| crystal | space group | system | method | result |
|---|---|---|---|---|
| Tl₂ICl | Amm2, no. 38 | - | rVV10 | bulk modulus K 18 GPa |
| CsAcSeTe | R3m, no. 160 | - | PET-OMat-S (machine-learned potential) | bulk modulus K 24 GPa |
| MgZnSi | F4̄3m, no. 216 | - | HSE06 | volume 17.9 Å³ per atom |
| Ba2LaNbO6 | C2/m | +2% uniaxial strain along [010], other dimensions held | vdW-DF-C09 | E(ε) − E(0) 3.920 meV/atom; tension-positive uniaxial stress 3.855 GPa |